First-principles data

DFT (PBEsol) gives the Fe$_{2}$Ni$_{3}$Al$_{5}$ (0 1 0) surface [C2/m] (t$_{film}$ = 4.0 Å) (remark: doubtful) a mean distance to the nearest neighbour of 2.434 Å, a distance between the film's outermost nuclei of 2.755 Å and a shortest distance between two atoms of 2.311 Å.
DFT (PBEsol) gives Cu2Zn [Cmcm] a lattice constant a of 3.576 Å, a lattice constant b of 10.97 Å, a lattice constant c of 3.685 Å, a density of 8.841 g/cm³, a mean distance to the nearest neighbour of 2.530 Å and a shortest distance between two atoms of 2.511 Å.
PET-OMat-S (machine-learned potential) predicts that the Ta$_{3}$Ge$_{4}$Si$_{2}$ (0 0 1) surface [C2] (t$_{film}$ = 20.0 Å) has a surface energy of 1.7 J/m2.
DFT (PBE) gives the WMn$_{2}$B$_{4}$ (0 1 0) surface [Immm] (t$_{film}$ = 7.7 Å) a net magnetic moment of 0.6 μB/atom.
HSE06 hybrid DFT gives the hexagonal-diamond Ge (0001) surface (13.2 Å thick hydrogen-passivated film) a calculated band gap of 0.7 eV.
r2SCAN+rVV10 predicts that the rock salt LuN (0 0 1) surface (t$_{film}$ = 11.9 Å) (remark: doubtful: it includes the strain energy of another functional's geometry) has a surface energy of 1.6 J/m2.
SCAN gives LiNbO3-type GaFeO$_{3}$ (remark: not the ground state; doubtful: it includes the strain energy of another functional's geometry) an energy of mixing from Fe2O3 and Ga2O3 in the R-3c structure of -129.7 meV/atom.
DFT-LDA predicts that C [Fmmm] has a calculated gap between filled and empty levels of 0.000 eV.
DFT (PBEsol) predicts that In6AlGaTe7S [Cm] has a volume of 30 Å³/atom.
vdW-DF-cx predicts that an isolated sheet of NbSSe [R3m] (1L nanosheet) has a density of states within about 0.2 eV of the Fermi level of 0.928 states/eV per atom.
DFT (PBEsol) predicts that an antimony atom occupying a tin lattice site in 1T-SnS$_{2}$ (sublattice concentration 1/9) (remark: doubtful) has a calculated widest gap near the Fermi level of 0.267 eV. Measurements on undoped SnS2 (P-3m1) find a band gap of 2.2 eV (298 K, direct).
r2SCAN meta-GGA predicts that Hf$_{3}$ZrO$_{8}$ [Pmm2] has a calculated widest gap near the Fermi level of 4.960 eV and a calculated gap between filled and empty levels of 4.960 eV.
PBEsol+D3(BJ) gives MgZn$_{3}$S$_{2}$Se$_{2}$ [P3m1] (remark: doubtful: it includes the strain energy of another functional's geometry) a formation energy of -0.8 eV/atom.
rSCAN gives PtNi$_{2}$ [P$\bar{3}$m1] (-3% biaxial strain in the (0001) plane ({111} of the parent cubic lattice)) a density of states within about 0.4 eV of the Fermi level of 1.157 states/eV per atom, a spin polarisation near the Fermi level of -73.00 % and a largest spin moment on one atom of 0.829 μB.
DFT (PBEsol) gives HfZrTi2NbN5 [Imm2] a volume of 11 Å³/atom.
r2SCAN meta-GGA gives SiGeO4 [C2221] a volume of 14 Å³/atom.